First-principles data

Compound, Symmetry, Method, Sr-site Vzz [×10²¹ V/m²], Quadrupole asymmetry parameter for strontium, Unsigned quadrupole coupling constant (QCC) of Sr [MHz], Highest zero-field quadrupole resonance frequency of the Sr nuclei [MHz]
SrIrO3, "C2/c, monoclinic", DFT-r2SCAN, 4.56, 0.45, 33.6, 5.51